Computed values

formula	space group	method	share of polar phonons in the pure crystal's scattering of electrons at 300 K [%]	ratio of the best axis's peak power factor with electrons at 300 K by AMSET to the worst axis's at that doping	peak power factor with electrons at 300 K by AMSET along the best axis [μW/(cm K²)]	conductivity with 10¹⁹ electrons per cm³ at 300 K by AMSET [S/cm]	mobility with 10¹⁹ electrons per cm³ at 300 K by AMSET [cm²/(V s)]
tantalum selenide (Ta2Se9)	No. 2	AMSET without the carriers' screening of phonons (r2SCAN's bands fitted to HSE06's, with spin-orbit coupling)	89	21.2	20.1	17	10
copper gallium tin selenide (CuGaSnSe4)	No. 82	AMSET without the carriers' screening of phonons (r2SCAN's bands fitted to HSE06's, with spin-orbit coupling)	97	1.4	5.3	349	218
Bi2ScS4Cl	No. 12	AMSET without the carriers' screening of phonons (r2SCAN's bands fitted to HSE06's, with spin-orbit coupling)	99	2.4	2.6	63	39
α-ScO(OH)	Pnma	AMSET without the carriers' screening of phonons (r2SCAN's bands fitted to HSE06's, with spin-orbit coupling)	92	3.1	15.7	12	7
Cu2ZnSiTe4	I-4	AMSET without the carriers' screening of phonons (r2SCAN's bands fitted to HSE06's, with spin-orbit coupling)	85	1.4	15.7	321	201
Be4Te3Se	P-4m2	AMSET without the carriers' screening of phonons (r2SCAN's bands fitted to HSE06's, with spin-orbit coupling)	68	1.7	8.9	154	96
KSb3O4Cl2	No. 38	AMSET without the carriers' screening of phonons (r2SCAN's bands fitted to HSE06's, with spin-orbit coupling)	85	246.6	3.4	16	10
magnesium zinc telluride (Mg2ZnTe3)	No. 9	AMSET without the carriers' screening of phonons (r2SCAN's bands fitted to HSE06's, with spin-orbit coupling)	97	1.1	3.0	229	143
zinc-blende cadmium sulfide	-	AMSET without the carriers' screening of phonons (r2SCAN's bands fitted to HSE06's, with spin-orbit coupling)	92	1.0	2.1	201	126